Simulation summary

TiGeO4 (space group I4_1md, #109), temperature: 300 by Boltzmann equation in PET-MAD, on a structure that the potential relaxed and DFT didn't => κC/(κP + κC) at 300 K (phonon BTE, ML potential) 10.92 %, Γ_4ph/Γ_total of heat-carrying modes (300 K, BTE, ML potential) 10.4 %, MFP below which phonons contribute 50% of κ_lat at 300 K (ML potential, BTE) 16.4 nm, lattice thermal conductivity κa at 300 K (Boltzmann transport, ML potential) 8.06 W m-1 K-1, κL along b at 300 K (BTE, MLIP) 8.06 W m-1 K-1, c-axis lattice thermal conductivity at 300 K from the Boltzmann transport equation with a machine-learned potential 10.64 W m-1 K-1
NASICON-type BaZr4(PO4)6 by DFT-HSE06 => theoretical energy band gap 6.43 eV